Computed values

Formula, Symmetry, Case, Method, Remark, Result
Zr2ZnSi, C2, "Mo substituting for Zr (next to 3 Si and 4 Zn), 1 in 14", r2SCAN meta-GGA, -, mean density of states in a window of roughly ±0.4 eV centred on EF 0.568 states/eV per atom
TaPt₅(100), Cmmm, 9.8 Å thick film, HSE12, -, mean density of states in a window of roughly ±0.2 eV centred on EF 0.489 states/eV per atom
La4Cu2O, I4/mmm, "(100) surface, 12.3 Å film", DFT (PBEsol), -, surface energy per unit area 0.92 J/m2
ZrTa₅Mo₆(001), Immm, 13.6 Å thick film, HSE03, -, mean density of states in a window of roughly ±0.2 eV centred on EF 0.772 states/eV per atom
CaMgY₂Au₄, R3̄m, "Ti_Ca center, sublattice concentration 1/4", vdW-DF2, doubtful: it includes the strain energy of another functional's geometry, substitutional energy 1.64 eV
Ti₆In₂N, Fm3̄m, -, vdW-DF2, doubtful: it includes the strain energy of another functional's geometry, ΔEf -0.38 eV per atom
Sr2Cu2ZnO2S2, I4/mmm, "(100) surface, 4.0 Å film", r2SCAN meta-GGA, -, calculated minimum direct band gap 0.376 eV
Sn2Si6C7Ge, Cm, -, r2SCAN meta-GGA, -, mean density of states in a window of roughly ±0.4 eV centred on EF 0.061 states/eV per atom
YNi₂Zn₄, P4₂/mnm, -, DFT (PBEsol), -, mean density of states in a window of roughly ±0.4 eV centred on EF 0.430 states/eV per atom; G_Hill 37.72 GPa; E_VRH 102.4 GPa; single-crystal elastic constant C11 147.2 GPa; single-crystal elastic constant C12 105.3 GPa; single-crystal elastic constant C13 98.38 GPa
ScZrGe4, Amm2, -, r2SCAN meta-GGA, -, ΔEf -0.62 eV per atom
Nb₁₃Rh₃, Amm2, "neutral Rh_Nb center (site 1 of 7), 32-atom cell, Nb-rich growth conditions", r2SCAN+D3(BJ)-ATM, doubtful: it includes the strain energy of another functional's geometry, E_form 0.61 eV
Ga₃Al₅P₄As₄, R3m, "neutral As_Ga center (next to 1 As and 3 P), 48-atom simulation cell", r2SCAN meta-GGA, -, mean outward relaxation of the nearest neighbours around the defect 0.139 Å; largest displacement magnitude among host-lattice atoms 0.147 Å
SrLa₇(010), Immm, 11.4 Å thick film, vdW-DF2, -, vacuum work function 2.14 eV
Pb2SSe, P4mm, "Cl substituting for S, 1 in 8", HSE06 hybrid DFT, doubtful: it includes the strain energy of another functional's geometry, substitutional energy -0.20 eV
TaNb₂W₃(110), P4/mmm, 6.8 Å thick film, r2SCAN+SOC, -, mean density of states in a window of roughly ±0.2 eV centred on EF 0.901 states/eV per atom
Cu₁₀Zn₈InSn, I4/mmm, -, r2SCAN+D3(BJ), -, mean density of states in a window of roughly ±0.4 eV centred on EF 0.208 states/eV per atom
NiPS(010), Pca2₁, 11.0 Å thick film, r2SCAN meta-GGA, -, vacuum work function 5.13 eV
Ca7MgC16, Fmmm, -, DFT (PBEsol), -, volume per atom 16.3 Å³/atom
CdZn2S3, R3m, "(11-20) surface, 3.9 Å film", HSE06 hybrid DFT, -, calculated minimum direct band gap 3.720 eV
Y₃Sc₃In₂N₈, P2/m, -, r2SCAN meta-GGA, -, G_Hill 117.0 GPa; E_VRH 290.0 GPa; Poisson's ratio (Voigt–Reuss–Hill average) 0.240; isotropic aggregate VP 7.582 km s⁻¹; vt (polycrystal) 4.436 km s⁻¹; Debye characteristic temperature from elastic data 623.2 K
RhNiP, P4/nmm, -, r2SCAN meta-GGA, -, ΔEf -0.71 eV per atom
LaCoSi₃(100), I4mm, 8.3 Å thick film, DFT-LDA, doubtful: it includes the strain energy of another functional's geometry, surface energy per unit area 1.52 J/m2
Sr₂Rh₅Zn₅, Pmmm, "neutral Arᵢ center, 24-atom supercell, referenced to the pure elements", HSE06 hybrid DFT, doubtful: it includes the strain energy of another functional's geometry, E_form 4.35 eV
PtIn5, P21/m, "(100) surface, 12.5 Å film", r2SCAN meta-GGA, -, avg. NN distance rNN 2.806 Å; film thickness (nucleus to nucleus) 12.01 Å; shortest interatomic distance 2.671 Å